Computed values

At the DFT (PBEsol) level, tetragonal RbKZnO₂ (I4mm) shows a mean electron mass of 0.57 m_e.
According to rev-vdW-DF2, HfSnS2Se2 (P-3m1) has an elastic constant C44 of 11.37 GPa and a Poisson's ratio (Hill average) of 0.227.